According to r²SCAN, a neutral missing tantalum atom (V_Ta) in TaRuPt2 [P4/mmm] (32-site supercell) has a mean radial shift ⟨Δr⟩ of the defect's first neighbours (negative if inward) of -0.009 angstrom and a largest displacement magnitude among host-lattice atoms of 0.019 angstrom.
At the DD-RSH-CAM level, Si substituting for B in Li3ScB2O6 [P21/c] (1 in 8) shows a computed largest energy gap near the Fermi level of 5.005 eV, a computed energy gap between occupied and unoccupied states of 3.648 eV, a total spin moment per cell of 1 Bohr magnetons and a highest spin magnetic moment among all atomic sites of 0.149 Bohr magnetons.
According to r²SCAN, CaAg4P2 [P42/mnm] has a unit-cell parameter a of 7.922 angstrom and a c-axis lattice parameter of 4.164 angstrom.
According to HSE06, the (010) surface of Cs5H4Br [C2/m] (9.1 Å film) has a computed min. direct gap of 3.144 eV.
At the HSE06 level, the (110) surface of TiPdNiSn [F-43m] (film thickness 4.4 Å) (remark: doubtful: it includes the strain energy of another functional's geometry) shows a γ_surf of 1.43 J/m2.
According to SOGGA11, B2 CoAl [Pm-3m] has a density of electronic states g(E) within roughly 0.4 eV on either side of the Fermi level of 0.560 states/eV per atom.
At the r2SCAN0 level, neutral antisite phosphorus on the gallium sublattice (P_Ga) (site 3 of 4) in Ga4Al4N7P [Cm] (32-site supercell) shows a computed largest energy gap near the Fermi level of 1.608 eV and a computed energy gap between occupied and unoccupied states of 1.608 eV.
According to r²SCAN, the (100) surface of AgBiSTe [P4/nmm] (film thickness 7.0 Å) has a γ_surf of 0.32 J/m2.
At the r²SCAN level, bismuth-site tin (Sn_Bi) in Ba2Bi [I4/mmm] (25% Sn doping) shows a unit-cell parameter a of 5.337 angstrom, a c-axis lattice parameter of 19.15 angstrom, a mean dopant–neighbour distance over the 9 closest atoms of 3.733 angstrom and a lattice volume change on a per-atom basis of 0.294 %.
At the PBEsol level, YBiO2Se [Cmcm] shows a ΔEf of -2.07 eV per atom.
According to HSE06, Co2RhPd12 [C2/m] has a computed Eg of 0.00 eV.
At the HSE06 level, the (110) surface of half-Heusler NaCdAs (film thickness 9.2 Å) shows an ionization potential (IP) of 3.89 eV.
According to PBEsol, zinc-site cadmium (Cd_Zn) in TiZnIn2 [P4/mmm] (1 out of 8) has a density of electronic states g(E) within roughly 0.4 eV on either side of the Fermi level of 0.422 states/eV per atom.
According to HISS, a (101) thin film of Ag6Al (slab thickness ca. 9 Å, Miller indices {771} in the underlying cubic lattice, Zn substitution at the outermost Ag positions) has an E_vac − EF of 4.07 eV.
According to r²SCAN, the (110) surface of Au2CuSn4 [C2/m] (film thickness 3.9 Å) has a mean NN distance of 2.606 angstrom, an extent of the slab's atomic coordinates along the surface normal of 2.885 angstrom and a minimum nearest-neighbour distance of 2.501 angstrom.
At the mBEEF level, the (010) surface of Pd4Te [Fdd2] (film thickness 9.9 Å) shows a computed Eg of 0.00 eV.
At the HSE06 level, a neutral Pd-on-Y antisite (site 1 of 2) in Y3RhPd2InSn2 [Cm] (27-atom cell) shows a density of electronic states g(E) within roughly 0.4 eV on either side of the Fermi level of 0.439 states/eV per atom.
At the rev-vdW-DF2 level, ordered Al0.75Ga0.25SI [Cm] (remark: doubtful: it includes the strain energy of another functional's geometry) shows an enthalpy of mixing ΔH_mix from the Pmn21 end members GaSI and AlSI of 0.784 meV/atom.
At the PBEsol level, the (100) surface of Li2MnTeO6 [C2] (film thickness 4.7 Å) shows a γ_surf of 0.93 J/m2.
At the r2SCAN+SOC level, Cd substituting for Mg in MgPtAgGa [F-43m] (1 in 8) (remark: doubtful) shows a density of electronic states g(E) within roughly 0.4 eV on either side of the Fermi level of 0.307 states/eV per atom.
At the DSH level, a neutral O interstitial in LiOH [P4/nmm] (48-atom cell) shows a computed largest energy gap near the Fermi level of 9.032 eV and a computed energy gap between occupied and unoccupied states of 9.032 eV.
According to AM05, a neutral Ga-on-Al antisite (3-fold site) in Ga5Al2N5P2 [P1] (28-atom cell, from the pure elements) (remark: doubtful: it includes the strain energy of another functional's geometry) has an E_f of 1.26 eV.
According to r²SCAN, a neutral missing tantalum atom (V_Ta) in TaZn2Ga4 [I4/mmm] (28-site supercell) has a density of electronic states g(E) within roughly 0.4 eV on either side of the Fermi level of 0.206 states/eV per atom.
According to HSE06, nitrogen-site carbon (C_N) (next to 3 Nb and 3 Zr) in ordered ZrTa0.5Nb1.5N3 [Pm] (1 out of 12) has a ΔE_sub of 1.44 eV.
At the PBEsol level, a neutral missing chlorine atom (V_Cl) in Ba3SiCl2 [Immm] (relative to the pure elements, supercell of 30 atoms) shows an E_f of 4.37 eV.
At the r²SCAN level, RhPt2Zn4 [I4/mmm] shows a unit-cell parameter a of 5.808 angstrom and a c-axis lattice parameter of 6.319 angstrom.
According to PBEsol+SOC, Bi substituting for Se in zinc-blende MgSe [F-43m] (1 in 27) (remark: doubtful: the moment doesn't fit the electron count, so bands are partly filled on this k-mesh) has a total spin moment per cell of 0.682 Bohr magnetons, a highest spin magnetic moment among all atomic sites of 0.197 Bohr magnetons and a maximum on-site orbital magnetic moment (absolute value) of 0.161 Bohr magnetons.
At the AM05 level, CsCaSbCl6 [P312] shows a computed largest energy gap near the Fermi level of 3.507 eV and a computed energy gap between occupied and unoccupied states of 3.507 eV.
According to HSE06, the (010) surface of Cu2CdSiS3Se [Cm] (15.5 Å film) has a computed Eg of 2.38 eV.
At the rVV10 level, an ultrathin sheet of Mo2ReS5Te [Cm] (2L) shows a density of electronic states g(E) within roughly 0.2 eV on either side of the Fermi level of 0.456 states/eV per atom.
At the r²SCAN level, barium-site lanthanum (La_Ba) in BaAu3Si [C2/m] (1 out of 6) shows a density of electronic states g(E) within roughly 0.4 eV on either side of the Fermi level of 0.418 states/eV per atom.
At the PBEsol level, a neutral interstitial hydrogen atom (H_i) in MnFePt2Ni12 [P4/mmm] (32-site supercell) shows a density of electronic states g(E) within roughly 0.4 eV on either side of the Fermi level of 1.277 states/eV per atom, a total spin moment per cell of 27.7 Bohr magnetons and a highest spin magnetic moment among all atomic sites of 3.223 Bohr magnetons.